Simulation summary

HSE06 hybrid DFT run on monoclinic ZnHgBe2TeSe3 (Cm, no. 8), +1.6% (001) biaxial strain finished: calculated band gap = 1.38 eV